With sX-LDA, we obtain for NaCaBN2 (I-4m2) a calculated minimum direct energy gap of 2.559 eV.
With r²SCAN+D3(BJ)-ATM, we obtain for CaSr3S4 (P4/mmm) (+1.5% biaxial strain in the (100) plane) an ε(0) of 11.6.
With HSE06 hybrid DFT, we obtain for hexagonal TiHfCAs (P-6m2) a mean atomic volume of 14.4 Å3/atom.
With r2SCAN meta-GGA, we obtain for tetragonal CsBaCl<sub>3</sub> (P4/mbm) an average ε<sub>∞</sub> of 2.434, a direction-averaged n(0) of 1.560 and a n<sub>e</sub> − n<sub>o</sub> of 0.019.
With PET-OMAD-S (machine-learned potential), we obtain for Mg2CdZnTe4 (R3m) an arithmetic mean of the Voigt and Reuss shear moduli of 21.23 GPa, a Young's modulus (Voigt–Reuss–Hill average) of 56.13 GPa, an elastic tensor component C<sub>11</sub> of 74.12 GPa, an elastic tensor component C<sub>12</sub> of 43.51 GPa, an elastic tensor component C<sub>13</sub> of 39.09 GPa and an elastic tensor component C<sub>33</sub> of 82.18 GPa.
With rev-vdW-DF2, we obtain for hexagonal Mo<sub>3</sub>AsP<sub>2</sub> (P-62c) an E<sub>f</sub> of -0.51 eV/atom.
With HSE06 hybrid DFT, we obtain for SrMn2As2 (P-3m1) (on the lattice of SrMn2P2) (remark: doubtful: it relaxed to a cell whose proportions differ from the given one's by over 8%; without LO-TO splitting) a highest optical phonon frequency at Γ of 228 cm^-1.
Calculations on Hf3ZrPd6Ag2 (I4mm) with DFT (PBEsol) yield an E<sub>f</sub> of -0.67 eV/atom.
With evGW@r²SCAN, we obtain for LiN3 (C2/m) a calculated minimum direct energy gap of 8.527 eV.
Calculations on tetragonal CaZnCl<sub>4</sub> (I4<sub>1</sub>/a) with r2SCAN meta-GGA yield an E<sub>f</sub> of -2.05 eV/atom.
Calculations on rhombohedral CaCu<sub>3</sub> (R-3m) with PET-OMat-S (machine-learned potential) (remark: without LO-TO splitting) yield a highest optical phonon frequency at Γ of 233 cm^-1.
Calculations on Ir3PtSn8 (Pm-3m) with DFT (PBEsol) yield an arithmetic mean of the Voigt and Reuss shear moduli of 39.22 GPa, a Young's modulus (Voigt–Reuss–Hill average) of 106.7 GPa, an elastic tensor component C<sub>11</sub> of 182.7 GPa, an elastic tensor component C<sub>12</sub> of 98.67 GPa, an elastic tensor component C<sub>44</sub> of 37.46 GPa and a VRH Poisson's ratio of 0.360.
With HSE06 hybrid DFT, we obtain for Al4P3As (I-42m) (+2.4% uniaxial strain along [001], other dimensions held) a calculated E<sub>g</sub> of 2.07 eV.
Calculations on PdCuO2 (R-3m) with PET-OMat-S (machine-learned potential) (remark: without LO-TO splitting) yield a highest optical phonon frequency at Γ of 578 cm^-1.
Calculations on hexagonal LaIr<sub>3</sub>Pt<sub>2</sub> (P6/mmm) with DFT (PBEsol) yield a calculated E<sub>g</sub> of 0.00 eV.
Calculations on tetragonal TaRhNiMn (I-4m2) with DFT (PBEsol) yield an E<sub>f</sub> of -0.29 eV/atom.